First-principles data

Fe10Ta7HfSb8 [R3m, rhombohedral]; r2SCAN; magnetic moment 0.18 μB per atom
AlReHf2 [Fm-3m, cubic]; r2SCAN; magnetic moment 0.00 μB per atom
LaSbTe [P4/nmm, tetragonal]; r2SCAN+rVV10; magnetic moment 0.00 μB per atom
Nb3ScO6 [R-3c, rhombohedral]; HSE06; magnetic moment 0.00 μB per atom